Computed values

Q: What does HSE give for a Cu substitutional on Al in corundum (Al2O3) (charge 0, spin 1, about C3 symmetry, nucleus: Al with 6 O at 1.84 to 1.98 Å, 3.24 Å from the atom with the most spin, mean of 3 alike) (remark: the isotropic part lacks core polarization)?
A: The aluminum-27 A-tensor principal value closest to zero is -0.76 MHz, the intermediate-magnitude principal value of the ²⁷Al hyperfine tensor is -2.01 MHz and the largest-magnitude principal value of the ²⁷Al hyperfine tensor is -2.37 MHz.

Q: What does HSE give for a C–Al defect pair (C(Si)–Al(Si)) in beta-Si3N4 (charge 0, spin 1/2, about C1 symmetry, nucleus: Al with 4 N at 1.81 to 1.93 Å, part of the defect, 3.33 Å from the atom with the most spin) (remark: the isotropic part lacks core polarization)?
A: The aluminum-27 A-tensor principal value closest to zero is -3.22 MHz, the intermediate-magnitude principal value of the ²⁷Al hyperfine tensor is -4.43 MHz and the largest-magnitude principal value of the ²⁷Al hyperfine tensor is -4.81 MHz.

Q: What does HSE give for Al on Hf's site next to interstitial F in monoclinic HfO2 in P21/c (charge -1, spin 1/2, about C1 symmetry, nucleus: Al with 5 O at 1.83 to 2.13 Å, part of the defect, 3.58 Å from the atom with the most spin) (remark: this charge is never the stable one; the isotropic part lacks core polarization)?
A: The aluminum-27 A-tensor principal value closest to zero is 0.47 MHz, the intermediate-magnitude principal value of the ²⁷Al hyperfine tensor is -0.47 MHz and the largest-magnitude principal value of the ²⁷Al hyperfine tensor is -0.51 MHz.

Task: estimate the HSE result for a vacancy–B defect pair (V(Al)–B(Al)) in w-AlN (charge -2, spin 1/2, about C1 symmetry, nucleus: Al with 4 N at 1.87 to 1.92 Å, 4.29 Å from the atom with the most spin) (remark: the isotropic part lacks core polarization).
Answer: aluminum-27 A-tensor principal value closest to zero 12.8 MHz, intermediate-magnitude principal value of the ²⁷Al hyperfine tensor 12.8 MHz and largest-magnitude principal value of the ²⁷Al hyperfine tensor 20.4 MHz

Task: estimate the HSE result for a H–Al defect pair (H(i)–Al(Si)) in sinoite (Si2N2O) (charge -1, spin 1/2, about C1 symmetry, nucleus: Al with 1 O at 1.71 Å and 3 N at 1.83 to 1.84 Å, part of the defect, 3.29 Å from the atom with the most spin) (remark: this charge is never the stable one; the isotropic part lacks core polarization).
Answer: aluminum-27 A-tensor principal value closest to zero -0.31 MHz, intermediate-magnitude principal value of the ²⁷Al hyperfine tensor -1.64 MHz and largest-magnitude principal value of the ²⁷Al hyperfine tensor -1.80 MHz

Task: estimate the HSE result for an Al substitutional on Si in quartz (SiO2) in P3221 (charge 0, spin 1/2, about C1 symmetry, nucleus: Al with 4 O at 1.69 to 1.83 Å, part of the defect, 1.83 Å from the atom with the most spin) (remark: HSE06, which gave the structure, may spread the hole too far; the isotropic part lacks core polarization).
Answer: aluminum-27 A-tensor principal value closest to zero -21.9 MHz, intermediate-magnitude principal value of the ²⁷Al hyperfine tensor -23.9 MHz and largest-magnitude principal value of the ²⁷Al hyperfine tensor -24.4 MHz

Q: What does HSE give for a N–Al defect pair (N(i)–Al(Ga)) in alpha-GaN (charge +1, spin 1, about Cs symmetry, nucleus: Al with 4 N at 1.85 to 1.90 Å, part of the defect, 2.69 Å from the atom with the most spin) (remark: the isotropic part lacks core polarization)?
A: The aluminum-27 A-tensor principal value closest to zero is 22.2 MHz, the intermediate-magnitude principal value of the ²⁷Al hyperfine tensor is 22.8 MHz and the largest-magnitude principal value of the ²⁷Al hyperfine tensor is 35.3 MHz.

Q: What does HSE give for an Al substitutional on Ti in anatase TiO2 (charge +1, spin 1, about Cs symmetry, nucleus: Al with 6 O at 1.87 to 2.06 Å, part of the defect, 1.98 Å from the atom with the most spin) (remark: a lower, rearranged state exists; the isotropic part lacks core polarization)?
A: The aluminum-27 A-tensor principal value closest to zero is -14.6 MHz, the intermediate-magnitude principal value of the ²⁷Al hyperfine tensor is -15.2 MHz and the largest-magnitude principal value of the ²⁷Al hyperfine tensor is -16.5 MHz.